Calculations on the reaction H* + H* → H2(g) (recombinative desorption; both atoms leave one Si atom) with both atoms from the first of two neighbouring top atoms that aren't dimerised (SiH-H and SiH-H) on H-covered Ge(001)-2×1, with its top layer of Si (2.56 nm² cell) with r2SCAN+rVV10 (remark: the saddle covers only part of the step) yield a H-H distance at the transition state (a bond that the reaction forms) of 1.03 Å, a Si-H distance at the transition state (a bond that the reaction breaks, shorter of two) of 1.58 Å, a Si-H distance at the transition state (a bond that the reaction breaks, longer of two) of 1.67 Å and a lower bound on the transition state's imaginary frequency of 714 cm-1. Calculations on the reaction H* + H* → H2(g) (recombinative desorption) at the two atoms of one dimer (Si-H and Si-H) on otherwise clean Si(001)-2×1 with one Ga atom in the nearest like top site not bonded to the site (surface cell area 2.36 nm²) with r2SCAN+rVV10 yield a H-H distance at the transition state (a bond that the reaction forms) of 0.97 Å, a Si-H distance at the transition state (a bond that the reaction breaks, shorter of two) of 1.68 Å, a Si-H distance at the transition state (a bond that the reaction breaks, longer of two) of 2.06 Å and a lower bound on the transition state's imaginary frequency of 874 cm-1. With r2SCAN+rVV10, we obtain for the reaction O-AlEt2* + H → O-AlEt(CH2CH2)* + H2 (hydrogen abstraction by a radical; following O-H* + AlEt3 → O-AlEt2* + C2H6; the grafted Al is bonded to one O and one OH of the surface) on α-cristobalite SiO2(101) with 4.9 single silanols per nm² (1.63 nm² cell) a H-H distance at the transition state (a bond that the reaction forms) of 1.00 Å, a C-H distance at the transition state (a bond that the reaction breaks) of 1.29 Å and a lower bound on the transition state's imaginary frequency of 1031 cm-1. With r2SCAN+rVV10, we obtain for the reaction H* + H* → H2(g) (recombinative desorption) at two neighbouring top atoms (Si-H and Si-H) on H-covered 4H-SiC(0001) (0.98 nm² cell) a H-H distance at the transition state (a bond that the reaction forms) of 0.76 Å, a Si-H distance at the transition state (a bond that the reaction breaks, shorter of two) of 2.74 Å, a Si-H distance at the transition state (a bond that the reaction breaks, longer of two) of 2.76 Å and a lower bound on the transition state's imaginary frequency of 190 cm-1. With r2SCAN+rVV10, we obtain for the reaction AsH3(g) + H* → AsH2* + H2(g) (exchange with a surface group; the molecule's H atom bonds to the surface group's H atom, and the rest of the molecule stays on the surface) at a surface P atom on H:GaP(001)-2×2 (a single H on every dimer, surface cell of 1.18 nm²) a H-H distance at the transition state (a bond that the reaction forms) of 0.88 Å, a As-H distance at the transition state (a bond that the reaction breaks) of 1.97 Å, a P-H distance at the transition state (a bond that the reaction breaks) of 1.94 Å and a lower bound on the transition state's imaginary frequency of 302 cm-1. Calculations on the reaction N-H* + AlHMe2 → N-AlMe2* + H2 (AlHMe2 = hydridodimethylaluminium) on a-Si3N4 slab terminated by NH2 (4.3 nm⁻²) and NH (4.3 nm⁻²) (1.16 nm² surface unit cell) with r2SCAN+rVV10 (remark: one patch of a glass that a learned potential made; the slab has a lower form) yield a H-H distance at the transition state (a bond that the reaction forms) of 0.95 Å, a Al-N distance at the transition state (a bond that the reaction forms) of 1.84 Å, a N-H distance at the transition state (a bond that the reaction breaks) of 1.41 Å, a Al-H distance at the transition state (a bond that the reaction breaks) of 1.77 Å, a lower bound on the transition state's imaginary frequency of 485 cm-1 and a zero-point correction to the transition-state energy (relative to the separated reactants) of 0.00 eV. With r2SCAN+rVV10, we obtain for the reaction H* + H* → H2(g) (recombinative desorption) at neighbouring atoms of two dimers in one row (Si-H and Si-H) on otherwise clean Si(001) surface in its 2×1 reconstruction under −1.5% in-plane strain (surface cell area 2.29 nm²) a H-H distance at the transition state (a bond that the reaction forms) of 0.90 Å, a Si-H distance at the transition state (a bond that the reaction breaks, shorter of two) of 1.91 Å, a Si-H distance at the transition state (a bond that the reaction breaks, longer of two) of 2.00 Å and a lower bound on the transition state's imaginary frequency of 340 cm-1. With r2SCAN+rVV10, we obtain for the reaction H* + H* → H2(g) (recombinative desorption) at two bonded surface atoms (Ga-H and N-H) on otherwise clean GaN(10-10), with one Al atom in the nearest like top site that isn't bonded to the site (surface cell area 1.32 nm²) a H-H distance at the transition state (a bond that the reaction forms) of 0.94 Å, a Ga-H distance at the transition state (a bond that the reaction breaks) of 1.88 Å, a N-H distance at the transition state (a bond that the reaction breaks) of 1.55 Å and a lower bound on the transition state's imaginary frequency of 1190 cm-1.